DFT results

dangling bond of Si3≡C• type near the SiO2/4H-SiC(1-100) interface, 0.2 Å into the 4H-SiC from interface 1, total charge 0, reaction: C• + H2 → C-H + H by DFT-HSE06 (remark: one path at one site in one model; this method missed its lab check) => Ea,fwd 0.50 eV, reverse activation energy 0.50 eV, total-energy change from initial to final state 0.00 eV